Computed values

LiCuBe7 (space group I4_1md, No. 109)
functional: r²SCAN
heat of formation: -0.02 eV atom⁻¹

CaZnPt2O6 (space group Cmmm)
functional: r²SCAN
net spin moment: 0.00 Bohr magnetons per atom